Computed values

HSE06 hybrid DFT predicts that Co3PtAl4 [R3] has a magnetization M of 0.62 μ_B/atom.

DFT (PBEsol) predicts that ordered Cd₀.₄Zn₀.₆Se₀.₂Te₀.₈ [#160] has a volume per atom of 29.2 Å3/atom.

DFT (PBEsol) gives MgHfZrZn [P4mm] a C33 of 116.7 GPa, a C44 of 63.86 GPa, a ħω_p (directional average) of 3.847 eV, an in-plane Drude plasma frequency of 4.311 eV, a Drude ħω_p (c-axis component) of 2.688 eV and an orientation-averaged ρλ product of 13.25 10⁻¹⁶ Ω m².

HSE06 hybrid DFT gives LuTaS₄ [#15] (uniaxial strain ε = +1.5% along [001]) a lowest q = 0 optical phonon frequency ν_opt (minus sign if imaginary) of 69.23 cm-1.

r2SCAN meta-GGA predicts that RuCoAl [Cmcm] (-0.8% biaxial strain in the (001) plane) has a maximum first-shell Co–neighbour separation r_max of 2.984 Å and an out-of-plane strain normal to (001) of 0.489 %.

r2SCAN meta-GGA predicts that ZrSi [#221] has a density of electronic states g(E) within roughly 0.2 eV on either side of the Fermi level of 1.345 states/eV per atom, an average v_F of 3.262 10⁵ m/s and a relative energy vs. the Cmcm polymorph of 673.9 meV atom⁻¹.

r2SCAN meta-GGA predicts that PdAlTe₄ [#12] (-0.8% (001) biaxial strain) has a lattice constant a of 12.77 Å, a length of lattice vector b of 4.041 Å, a c of 6.978 Å, a D_calc of 6.774 g/cm3, an average nearest-neighbor distance of 2.720 Å and a shortest Te nearest-neighbour distance of 2.689 Å.

TM gives NaSrSb [#216] a volume per atom of 36.3 Å3/atom.

PET-OMat-S (machine-learned potential) gives WRu3Al2 [P4/mmm] (-1% biaxial strain in the (100) plane) (remark: without LO-TO splitting) a highest phonon wavenumber at q = 0 (without LO–TO splitting) of 370 cm-1.

rVV10 gives Sc2PN [P4/mmm] (at 4.5 GPa) a density of electronic states g(E) within roughly 0.2 eV on either side of the Fermi level of 0.076 states/eV per atom.

r²SCAN+D4 gives ordered In₀.₇₅Al₀.₂₅As [#160] (uniaxial [112̄0] strain of +2.4%, laterally clamped) a strain energy of 5.177 meV atom⁻¹ and a σ_uniaxial (tensile > 0) of 2.533 GPa.

DFT (PBEsol) predicts that KAgF₂ [#194] (-1.5% (112̄0) biaxial strain) has an average ε_∞ of 2.803 and a directionally averaged long-wavelength refractive index of 1.674.

DFT (PBEsol) predicts that Na₂LaBiS₄ [#10] has a calculated band gap E_g of 1.83 eV.

r2SCAN meta-GGA predicts that B₄P₂AsSb [#115] (uniaxial [001] strain of -4.5%, laterally clamped) has an average nearest-neighbor distance of 2.006 Å, a shortest B nearest-neighbour distance of 1.967 Å and a maximum first-shell B–neighbour separation r_max of 2.170 Å.

PET-OMat-S (machine-learned potential) predicts that Ta₂V₃N₅ [#187] has a lowest q = 0 optical phonon frequency ν_opt (minus sign if imaginary) of 84.92 cm-1.

r2SCAN meta-GGA predicts that CaBiS2Br [C2/m] (+1% biaxial strain in the (010) plane) has a lattice constant a of 13.56 Å, a length of lattice vector b of 4.043 Å, a c of 10.23 Å, a D_calc of 4.656 g/cm3, an average nearest-neighbor distance of 2.718 Å and a shortest Br nearest-neighbour distance of 2.867 Å.

r2SCAN meta-GGA predicts that ordered Mg₀.₅Hg₀.₅S₀.₇₅Se₀.₂₅ [#156] has a directional harmonic mean hole mass ⟨1/m_h*⟩⁻¹ of 0.334 m0.

PET-OMAD-S (machine-learned potential) predicts that ScBiV2O8 [I-4m2] has a Voigt–Reuss–Hill shear modulus of 42.78 GPa, a VRH Young's modulus of 115.8 GPa, a highest Γ-point phonon frequency of the simulation cell of 893.7 cm-1, an alloy formation enthalpy from the I41/amd parent compounds BiVO₄ and ScVO₄ of 33.05 meV atom⁻¹, a polycrystalline Poisson's ratio ν (Hill average) of 0.353 and a polycrystalline longitudinal sound velocity of 6.031 km s⁻¹.

DFT (PBEsol) predicts that Ti3Ag2Ga [P4/mmm] has a product of resistivity and electron mean free path along the c direction of 30.70 10⁻¹⁶ Ω m², a polycrystalline Poisson's ratio ν (Hill average) of 0.328, a polycrystalline longitudinal sound velocity of 5.125 km s⁻¹, a shear sound speed (polycrystalline) of 2.591 km s⁻¹ and a Θ_D (elastic) of 343.9 K.

HSE06 hybrid DFT predicts that SnGe4Se4Te [R3m] (remark: doubtful: it includes the strain energy of another functional's geometry) has a formation energy of -0.18 eV atom⁻¹.

HSE06 hybrid DFT predicts that Sr₅Mg [#155] has a calculated band gap E_g of 0.00 eV.

HSE06+BSE predicts that LuSbO₄ [#65] (same cell size and shape as ScSbO₄) has a n(589 nm) with excitonic effects of 2.005.

r2SCAN meta-GGA predicts that CsRbLi2Te2 [P4mm] has a formation energy of -1.26 eV atom⁻¹.

When unstrained Au (Fm-3m) is measured, the plasma energy is 9.02 eV (Drude fit to measurements, epsilon infinity taken as 1), the plasma energy is 8.89 eV (Drude fit to optical data) and the plasma energy is 9.06 eV (Drude fit to measured dielectric function). DFT (PBEsol) gives face-centered cubic Au (uniaxial strain ε = +1.5% along [111]) a density of electronic states g(E) within roughly 0.2 eV on either side of the Fermi level of 0.285 states/eV per atom, an average v_F of 13.36 10⁵ m/s, a ħω_p (directional average) of 8.943 eV, an in-plane Drude plasma frequency of 8.982 eV, a Drude ħω_p (c-axis component) of 8.865 eV and an orientation-averaged ρλ product of 8.355 10⁻¹⁶ Ω m².